First-principles data

| compound | symmetry | system | theory | result |
|---|---|---|---|---|
| TiNb₂Mn₃ | P4/mmm, tetragonal | - | DFT (PBEsol) | density of states N(E) averaged over approximately EF ± 0.4 eV 0.706 states/eV per atom; spin polarization near the Fermi level -6.65 % |
| TaSn₃S₄Se₄ | Pm, monoclinic | - | rVV10 | density of states N(E) averaged over approximately EF ± 0.4 eV 0.268 states/eV per atom |
| CuGa₂Te₄ | I4̄2m, tetragonal | Ga_Te⁰ center, 35-atom supercell | N12 | density of states N(E) averaged over approximately EF ± 0.4 eV 0.379 states/eV per atom |
| NbCr₂Se₆ | - | ultrathin sheet | mBEEF | density of states N(E) averaged over approximately EF ± 0.4 eV 0.278 states/eV per atom; spin polarization near the Fermi level 32.55 %; largest on-site spin moment 2.882 μB |
| Hf₆InSb | Pm3̄, cubic | Bi_Sb center, substituted fraction x = 1/4 | AM05 | density of states N(E) averaged over approximately EF ± 0.4 eV 1.082 states/eV per atom |
| Ni3Si | Pm-3m | Zn substituting for Ni, 1 in 24 | OFR2 | density of states N(E) averaged over approximately EF ± 0.4 eV 0.494 states/eV per atom |
| Sc₆InS₄ | P2₁/m, monoclinic | V_Sc⁰ center (6-fold site), 44-atom supercell | DFT-LDA | density of states N(E) averaged over approximately EF ± 0.4 eV 0.568 states/eV per atom |
| In₄BSb₅ | Cm, monoclinic | - | TM | density of states N(E) averaged over approximately EF ± 0.4 eV 0.075 states/eV per atom |